Task: estimate the DFT (PBEsol) result for the (010) surface of Ni3Cu (C2/m) (6.2 Å film).
Answer: electronic density of states near the Fermi level (within about 0.2 eV) 1.556 states/eV per atom, spin polarization around the Fermi energy -69.50 % and highest spin magnetic moment among all atomic sites 0.699 μB

Q: What does hybrid DFT (HSE06) give for the (101) surface of BaLa4 (#139) (7.3 Å film)?
A: The electronic density of states near the Fermi level (within about 0.2 eV) is 1.350 states/eV per atom.

Task: estimate the HSE12s+SOC result for LaRhSi2 (#63).
Answer: electronic density of states near the Fermi level (within about 0.2 eV) 0.400 states/eV per atom

Task: estimate the DFT (PBEsol) result for the (10-10) surface of HfPtGe (P-62m) (5.8 Å film).
Answer: electronic density of states near the Fermi level (within about 0.2 eV) 0.864 states/eV per atom

Q: What does DFT (PBEsol) give for a (100) film of Ir8Rh (about 8 Å thick ({110} on the underlying cubic axes), with Co for the outermost Ir)?
A: The electronic density of states near the Fermi level (within about 0.2 eV) is 1.202 states/eV per atom, the spin polarization around the Fermi energy is -11.91 % and the highest spin magnetic moment among all atomic sites is 1.948 μB.

Task: estimate the r2SCAN+SOC result for the (100) surface of Ti2Pt2In (#127) (11.0 Å film).
Answer: electronic density of states near the Fermi level (within about 0.2 eV) 0.889 states/eV per atom

Q: What does optB88-vdW give for the (110) surface of MgHfIr2 (#225) (11.2 Å film) (remark: doubtful)?
A: The electronic density of states near the Fermi level (within about 0.2 eV) is 0.495 states/eV per atom.

Q: What does r2SCAN+SOC give for the (110) surface of Pt (#139) (11.9 Å film)?
A: The electronic density of states near the Fermi level (within about 0.2 eV) is 1.137 states/eV per atom.

Q: What does hybrid DFT (HSE06) give for the (110) surface of V3W3N4 (P4mm) (6.1 Å film)?
A: The electronic density of states near the Fermi level (within about 0.2 eV) is 0.345 states/eV per atom.

Task: estimate the r2SCAN+rVV10+SOC result for a free-standing 2D crystal of HfTaSe2Te2 (#10) (3 layers).
Answer: electronic density of states near the Fermi level (within about 0.2 eV) 0.446 states/eV per atom

Q: What does DFT (LDA) give for Ni3CuAl2 (#123)?
A: The electronic density of states near the Fermi level (within about 0.2 eV) is 0.502 states/eV per atom.

Task: estimate the DFT (PBEsol) result for the (11-20) surface of BaPtGa2 (R-3m) (4.3 Å film).
Answer: electronic density of states near the Fermi level (within about 0.2 eV) 0.582 states/eV per atom

Q: What does r2SCAN+rVV10 give for the (101) surface of TaV2Fe3 (#123) (10.7 Å film)?
A: The electronic density of states near the Fermi level (within about 0.2 eV) is 0.587 states/eV per atom.

Task: estimate the DFT (r2SCAN) result for a (110)-oriented film of BaY2Ag3 (about 8 Å thick (on the ordered crystal's own axes), with Eu for the outermost Ba).
Answer: electronic density of states near the Fermi level (within about 0.2 eV) 0.892 states/eV per atom, spin polarization around the Fermi energy 8.62 % and highest spin magnetic moment among all atomic sites 7.115 μB

Task: estimate the DFT (PBEsol) result for the (11-20) surface of AgZnGa (P3m1) (4.4 Å film).
Answer: electronic density of states near the Fermi level (within about 0.2 eV) 0.343 states/eV per atom

Q: What does hybrid DFT (HSE06) give for the (11-20) surface of Sr2PtAl (R3m) (4.3 Å film) (remark: doubtful)?
A: The electronic density of states near the Fermi level (within about 0.2 eV) is 0.455 states/eV per atom.

Q: What does DFT (PBEsol) give for a (100) film of FePd2Cu (about 8 Å thick ({110} on the underlying tetragonal axes), with Ag for the outermost Cu)?
A: The electronic density of states near the Fermi level (within about 0.2 eV) is 0.802 states/eV per atom, the spin polarization around the Fermi energy is -61.72 % and the highest spin magnetic moment among all atomic sites is 3.266 μB.

Q: What does DFT (r2SCAN) give for a (11-20)-oriented film of BaSrCuGe (about 9 Å thick (on the ordered crystal's own axes), with La for the outermost Ba)?
A: The electronic density of states near the Fermi level (within about 0.2 eV) is 0.395 states/eV per atom, the spin polarization around the Fermi energy is 59.15 % and the highest spin magnetic moment among all atomic sites is 0.130 μB.

Q: What does TM give for SrCaPtAl (#160)?
A: The electronic density of states near the Fermi level (within about 0.2 eV) is 0.775 states/eV per atom and the mean carrier speed at the Fermi energy is 4.347 10⁵ m/s.

Task: estimate the DFT (LDA) result for the (11-20) surface of CaPtAs (P-6m2) (8.4 Å film).
Answer: electronic density of states near the Fermi level (within about 0.2 eV) 0.672 states/eV per atom

Task: estimate the DFT (LDA) result for the (101) surface of SrRh2Sn2 (I4/mmm) (12.3 Å film).
Answer: electronic density of states near the Fermi level (within about 0.2 eV) 0.656 states/eV per atom

Task: estimate the DFT (r2SCAN) result for the (110) surface of WRu2Si (#123) (8.1 Å film).
Answer: electronic density of states near the Fermi level (within about 0.2 eV) 0.685 states/eV per atom

Q: What does DFT (r2SCAN) give for the (101) surface of Ag9Cu (#123) (8.5 Å film)?
A: The electronic density of states near the Fermi level (within about 0.2 eV) is 0.289 states/eV per atom.

Task: estimate the r2SCAN-L result for HfZr2S3Te3 (#1).
Answer: electronic density of states near the Fermi level (within about 0.2 eV) 0.114 states/eV per atom